Task: estimate the r2SCAN result for orthorhombic ZnAg2SiS2Se2 (space group Fmm2).
Answer: cell volume per atom 22.4 A^3/atom

Q: What does BEEF-vdW give for rhombohedral Sn2Si3 (space group R-3m)?
A: The formation enthalpy is 0.17 eV per atom.

Q: What does PBEsol give for orthorhombic RhYC2 (space group Amm2) (uniaxial [010] strain of +1%) (remark: doubtful)?
A: The mean carrier speed at the Fermi energy is 3.556 10⁵ m/s.

Q: What does r2SCAN give for rhombohedral In2LaRbCl6 (space group R3) (biaxially strained by +1.6% in the (10-10) plane) (remark: without LO-TO splitting)?
A: The highest-frequency Γ mode without LO–TO splitting is 243 cm^-1.